Computed values

crystal, symmetry, system, method, DOS near EF (about ±0.2 eV) [states/eV per atom]
YPdBC(100) surface, "P4/nmm, #129", 7.4 Å film, HSE06 hybrid DFT, 0.208